Calculated properties

formula, space group, system, method, remark, highest optical phonon frequency at Γ [cm^-1]
K1 La1 O6 Sn2, "P4/mmm, #123", -, SevenNet-0 (machine-learned potential), without LO-TO splitting, 716
In1 N2 Sc1, "P4/mmm, #123", -1% uniaxial strain along [001], PET-MAD-S 1.6 (machine-learned potential), without LO-TO splitting, 539